Formula & System & Theory & Remark & Molecular adsorption energy (negative if bound) [eV] \\
\hline
Si0.5Ge0.5(100)(2×1) at 1 ML Cl coverage (one Cl on each dimer atom) & SiCl4 adsorbed, 1.22 nm² surface unit cell & HSE06-D3(BJ)//r2SCAN+rVV10 & not checked against measurements; one random arrangement of the alloy & -0.36 \\
Si(100)-(2×1), with one H on each dimer atom, carrying the product of Si-H* + RuCp2 → Si-Ru(C5H5)* + CpH & H2 adsorbed, 1.18 nm² surface unit cell & optB88-vdW//r2SCAN+rVV10 & not checked against measurements & -0.06 \\
clean TiN(100) & bis(ethylcyclopentadienyl)ruthenium adsorbed on a full inhibitor layer of diethyl disulfide (bound by Et2S2 → 2 C2H5S*; 2.8 per nm²), less one molecule per cell,, 1.78 nm² surface unit cell & rev-vdW-DF2//r2SCAN+rVV10 & not checked against measurements & -0.69 \\
OH-terminated a-WO3 (4.1 OH/nm²) as a model for tungsten native oxide & H2 adsorbed on a full inhibitor layer of acetic acid (bound by AcOH + OH* → C2H3O2* + H2O; 3.4 per nm²), 1.46 nm² surface unit cell & ωB97M-V//r2SCAN+rVV10 & r2SCAN+rVV10 missed its lab check on layers' densities and losses; one patch of a glass that a learned potential made; the reference surface relaxed to a lower form & -0.13 \\
β-Si3N4(0001) with 6.0 OH and 6.0 NH per nm², carrying the product of O-H* + RuCpEt(CO)2 → O-Ru(C5H5)(CO)2* + C2H6 & H2 adsorbed, 1.50 nm² surface unit cell & optB88-vdW//r2SCAN+rVV10 & not checked against measurements; the slab has a lower form & -0.11 \\
wurtzite CoO(0001) with 5.7 bridging OH per nm² (a model of native cobalt oxide) & bis(tert-butylimido)bis(dimethylamido)molybdenum adsorbed, 1.40 nm² surface unit cell & optB88-vdW//r2SCAN+rVV10 & not checked against measurements; this method nearly closes the oxide's gap & -1.81 \\
bare Si-Co-Si-terminated CoSi2(111) surface & HfCl4 adsorbed on a full inhibitor layer of butanethiol (bound by BuSH → C4H9S* + H*; 3.6 per nm²), less one molecule per cell,, 1.10 nm² surface unit cell & r2SCAN+rVV10 & not checked against measurements & -0.65 \\
amorphous HfO2 with 6.7 × 10¹⁴ F atoms/cm² & HfCl4 adsorbed, 1.19 nm² surface unit cell & optB88-vdW//r2SCAN+rVV10 & not checked against measurements; includes a rearrangement of the surface; one patch of a glass that a learned potential made; the slab has a lower form & -1.64 \\
amorphous SiO2 with 4.1 OH per nm² & bis(1-dimethylamino-2-propoxo)nickel adsorbed on a full inhibitor layer of (dimethylamino)trimethylsilane (bound by SiMe3(NMe2) + H* → SiC3H9* + C2H7N; 2.8 per nm²), 1.45 nm² cell & HSE06-D3(BJ)//r2SCAN+rVV10 & not checked against measurements; crowded by its periodic images; one patch of a glass that a learned potential made; the slab has a lower form & -0.68 \\
hydroxylated m-ZrO2(-111) slab carrying 4.5 bridging OH per nm² & tetrakis(dimethylamido)zirconium adsorbed on a full inhibitor layer of acetylacetone (enol) (bound by Hacac + OH* → C5H7O2* + H2O; 3.0 per nm²), 1.33 nm² surface unit cell & ωB97M-V//r2SCAN+rVV10 & not checked against measurements & -0.76 \\
amorphous Ta2O5 (4.7 OH per nm²) that has undergone O-H* + MoOCl4 → O-MoOCl3* + HCl & H2 adsorbed, 1.27 nm² surface unit cell & rev-vdW-DF2//r2SCAN+rVV10 & not checked against measurements; one patch of a glass that a learned potential made; the precursor's own reaction is doubtful; the slab has a lower form & -0.08 \\
amorphous TiO2 with 4.1 OH per nm² & TiCl4 adsorbed on a full inhibitor layer of acetylacetone (enol) (bound by Hacac + OH* → C5H7O2* + H2O; 2.0 per nm²), 1.46 nm² cell & ωB97M-V//r2SCAN+rVV10 & not checked against measurements; one patch of a glass that a learned potential made & -1.25 \\
AlN(0001), with NH2 on three in four of the top Al atoms and NH3 on the rest, carrying the product of Ru(dmbd)(CO)3 → Ru(dmbd)(CO)2* + CO & H2 adsorbed, 1.00 nm² surface unit cell & r2SCAN+rVV10 & not checked against measurements; the polar slab has an unscreened field; the precursor's own reaction is doubtful & -0.08 \\
bare W(110) surface & H2 adsorbed on a full inhibitor layer of N,N-dimethylaniline (bound by PhNMe2 → C8H10N* + ½ H2; 2.0 per nm²), 1.48 nm² surface unit cell & RPBE//r2SCAN+rVV10 & r2SCAN+rVV10 missed its lab check on layers' densities and losses & 0.06 \\
bare Ru(0001) & HfCl4 adsorbed on a full inhibitor layer of octylphosphonic acid (bound by OctPO3H2 → PC8H18O3* + ½ H2; 5.7 per nm²), 1.57 nm² cell & optB88-vdW//r2SCAN+rVV10 & not checked against measurements; includes a rearrangement of the surface & -0.51 \\
bare Mo(110) surface & Mo(CO)6 adsorbed on a full inhibitor layer of 3-hexyne (bound by hexyne → C6H9* + ½ H2; 3.3 per nm²), 1.54 nm² surface unit cell & r2SCAN+rVV10 & not checked against measurements & -0.48 \\